With r2SCAN, we obtain for W7Mo (P4/mmm) an incompressibility of 314 GPa.